* LaFeAl₂O₆ in R3, No. 146, F at the O position (F_O) (site 1 of 2), 16.7% F: WC (remark: not the ground state) M_tot per cell 4 μB, largest atomic spin magnetic moment 3.451 μB
* Ti3VCo4 in P4/mmm, (110) surface, 10.4 Å film: DFT (PBEsol) density of electronic states g(E) within roughly 0.2 eV on either side of the Fermi level 1.032 states/eV per atom, spin polarisation near the Fermi level 27.10 %, largest atomic spin magnetic moment 1.013 μB
* HfCu₄Zn₄ in I4/mmm, No. 139: MS0 density of electronic states g(E) within roughly 0.4 eV on either side of the Fermi level 0.322 states/eV per atom
* Rh4NiZn in C2/m: DFT-LDA density of electronic states g(E) within roughly 0.2 eV on either side of the Fermi level 1.491 states/eV per atom
* Au6Sn3Bi in Cmc21: HISS density of electronic states g(E) within roughly 0.4 eV on either side of the Fermi level 0.271 states/eV per atom
* Au₂InSn(100) in Pmmn, No. 59, 8.5 Å film: HSE06 hybrid DFT calculated band gap 0.00 eV
* ordered GeS₀.₅Te₀.₅ in R3m, No. 160: DFT (PBEsol) unit-cell edge length a 3.970 Å, unit-cell parameter c 19.71 Å
* HfTi₂SiO₈ in Imm2, No. 44, neutral vacancy on the Ti sublattice (V_Ti) (site 2 of 2), 48-atom cell: HSE06 hybrid DFT (remark: doubtful: the cell's symmetry or starting geometry may have kept it from a lower structure) largest atomic spin magnetic moment 0.596 μB
* Ru₄Pt in P6₃/mmc, No. 194: HSE12s density of electronic states g(E) within roughly 0.4 eV on either side of the Fermi level 0.752 states/eV per atom
* zinc silicate(100) in I4̄2m, No. 121, 9.4 Å film: r2SCAN meta-GGA mean nearest-neighbour distance 1.705 Å, separation of the film's two opposite outermost atomic planes 9.074 Å, closest atom–atom distance 1.596 Å
* Y₃AgGa₁₂ in P4/mmm, No. 123, neutral vacancy on the Y sublattice (V_Y) (site 2 of 2), 32-atom cell: r2SCAN meta-GGA density of electronic states g(E) within roughly 0.4 eV on either side of the Fermi level 0.354 states/eV per atom
* W₂Pt₆CuAg₃ in I4mm, No. 107: r2SCAN meta-GGA reflectance at 589 nm 58.06 %, refractive index at 589 nm 2.912, k at 589 nm 3.531, refractive index at 193 nm 1.402, k at 193 nm 1.849
* Sc₄ZrO in P1̄, No. 2, neutral He interstitial defect (Heᵢ), 36-atom cell: HSE06 hybrid DFT density of electronic states g(E) within roughly 0.4 eV on either side of the Fermi level 0.721 states/eV per atom
* Sc₃FeIn₃Ge₂ in P6̄2m, No. 189: DFT (PBEsol) E_form -0.48 eV per atom
* Mg₂Cd₃S₄Te in R3m, No. 160: DFT-LDA (remark: doubtful: it includes the strain energy of another functional's geometry) E_form -0.84 eV per atom
* HfZr₅GaSb₂ in Amm2, No. 38: BEEF-vdW density of electronic states g(E) within roughly 0.4 eV on either side of the Fermi level 0.486 states/eV per atom, ΔE_mix vs. P6̄2m Hf₆GaSb₂ and P6̄2m Zr₆GaSb₂ -13.99 meV/atom
* ordered Hf₀.₅Zr₀.₅N in Pmmn, No. 59, neutral vacancy on the Hf sublattice (V_Hf), 32-atom cell, from the pure elements: r2SCAN meta-GGA (remark: doubtful) defect formation enthalpy ΔH_f 4.06 eV
* tetragonal scheelite bismuth vanadate in I4₁/a, No. 88, Ru at the vanadium position (Ru_V), 1 in 4: vdW-DF (remark: doubtful: the moment doesn't fit the electron count, so bands are partly filled on this k-mesh) M_tot per cell 1.66 μB, largest atomic spin magnetic moment 0.981 μB
* monocalcium aluminate in P2₁/m, No. 11, C at the O position (C_O) (site 3 of 4), 6.25% C: EV93 M_tot per cell 1.999 μB, largest atomic spin magnetic moment 0.743 μB
* Ga₆P₅Sb in Cm, No. 8: HSE06 hybrid DFT E_form -0.29 eV per atom
* Ta₂Pt₄Ni₃ in C2/m, No. 12: DFT (PBEsol) (remark: without LO-TO splitting) highest Γ-point phonon frequency 217 cm^-1
* Ta₂WAl in P4/mmm, No. 123, Zn at the Al position (Zn_Al), 1 in 8: r2SCAN meta-GGA unit-cell edge length a 3.327 Å, unit-cell parameter c 6.046 Å, ⟨d⟩ from the doped site to its 14 NNs 2.979 Å, volume change per atom -0.310 %
* MgV₂Ga₄ in I4/mmm, No. 139, Ta at the vanadium position (Ta_V), 1 in 8: r²SCAN+D3(BJ) (remark: doubtful: the cells may be in different spin or electronic states, so their differences needn't come from the stated change) density of electronic states g(E) within roughly 0.4 eV on either side of the Fermi level 0.262 states/eV per atom
* Pt5AuZn2 in Pbam, neutral Au vacancy, 32-atom cell, from the pure elements: SOGGA (remark: doubtful: it includes the strain energy of another functional's geometry) defect formation enthalpy ΔH_f 1.83 eV